According to HISS, Mg5Se2Te3 [#119] has an elastic constant C33 of 51.74 GPa, an elastic constant C44 of 21.27 GPa, a Poisson's ratio (Voigt–Reuss–Hill average) of 0.342, a longitudinal acoustic velocity (polycrystalline average) of 4.181 km s⁻¹, a shear sound speed (polycrystalline) of 2.050 km s⁻¹ and a Debye temperature derived from elastic moduli of 219.7 K. At the HSEsol level, AlRuY [#189] shows an elastic constant C33 of 161.3 GPa, an elastic constant C44 of 55.80 GPa, a Poisson's ratio (Voigt–Reuss–Hill average) of 0.356, a longitudinal acoustic velocity (polycrystalline average) of 5.197 km s⁻¹, a shear sound speed (polycrystalline) of 2.459 km s⁻¹ and a Debye temperature derived from elastic moduli of 312.8 K. According to GGA-PBEsol, B5P2As2Sb [#160] has an elastic constant C33 of 346.5 GPa, an elastic constant C44 of 112.5 GPa, a Poisson's ratio (Voigt–Reuss–Hill average) of 0.157, a Vickers hardness (empirical model) of 18.88 GPa, a longitudinal acoustic velocity (polycrystalline average) of 8.042 km s⁻¹ and a shear sound speed (polycrystalline) of 5.131 km s⁻¹. At the LDA level, aluminium diboride [#191] shows an elastic constant C33 of 426.1 GPa, a Poisson's ratio (Voigt–Reuss–Hill average) of 0.205, a longitudinal acoustic velocity (polycrystalline average) of 11.04 km s⁻¹, a shear sound speed (polycrystalline) of 6.728 km s⁻¹ and a Debye temperature derived from elastic moduli of 1093 K. At the GGA-PBEsol level, HfAu [P4/nmm] shows an elastic constant C33 of 228.6 GPa, an elastic constant C44 of 92.11 GPa, a Poisson's ratio (Voigt–Reuss–Hill average) of 0.308, a longitudinal acoustic velocity (polycrystalline average) of 3.894 km s⁻¹, a shear sound speed (polycrystalline) of 2.052 km s⁻¹ and a Debye temperature derived from elastic moduli of 257.1 K. At the GGA-PBEsol level, NbPd6Zn [P4/mmm] shows an elastic constant C33 of 260.6 GPa, an elastic constant C44 of 112.7 GPa, a Poisson's ratio (Voigt–Reuss–Hill average) of 0.321, a longitudinal acoustic velocity (polycrystalline average) of 5.228 km s⁻¹, a shear sound speed (polycrystalline) of 2.685 km s⁻¹ and a Debye temperature derived from elastic moduli of 366.4 K. At the HSE level, NbTaHfC3 [#164] shows an elastic constant C33 of 584.8 GPa, an elastic constant C44 of 258.1 GPa, a Poisson's ratio (Voigt–Reuss–Hill average) of 0.195, a longitudinal acoustic velocity (polycrystalline average) of 7.278 km s⁻¹, a shear sound speed (polycrystalline) of 4.479 km s⁻¹ and a Debye temperature derived from elastic moduli of 652.7 K. At the GGA-PBEsol level, LiRh6Si4 [P-6m2] shows an elastic constant C33 of 272.4 GPa, an elastic constant C44 of 106.2 GPa, a Poisson's ratio (Voigt–Reuss–Hill average) of 0.327, a longitudinal acoustic velocity (polycrystalline average) of 6.241 km s⁻¹, a shear sound speed (polycrystalline) of 3.167 km s⁻¹ and a Debye temperature derived from elastic moduli of 440.3 K.